Computed values

## lithium orthoniobate(010) surface (Pmn2₁), d_slab = 11.2 Å
HSE06 results
calculated bandgap energy: 6.54 eV

## MgY₃N, (10-10) surface slab, slab thickness ca. 8 Å, Miller indices {211} in the underlying cubic lattice, Lu substitution at the outermost Y positions
HSE06 results
calculated bandgap energy: 0.00 eV

## TaV₃Mn₂Os₂ (I4mm)
GGA-PBEsol results
calculated bandgap energy: 0.00 eV

## InAlSb₂(11-20) surface (R3m), d_slab = 11.2 Å
HSE06@PBE results
calculated bandgap energy: 1.11 eV

## MgSnSb₂ (I-42d)
r²SCAN results
calculated bandgap energy: 0.75 eV

## AcAt₃, (0001) surface slab, thickness of about 12 Å, with substitution of the outermost At by Br
GGA-PBEsol results
calculated bandgap energy: 2.17 eV

## ScPdP(10-10) surface (P-62m), d_slab = 17.0 Å
HSE06 results
calculated bandgap energy: 0.00 eV

## Ti₅AlSb₂(101) surface (I4/mcm), d_slab = 9.2 Å
HSE06 results
calculated bandgap energy: 0.00 eV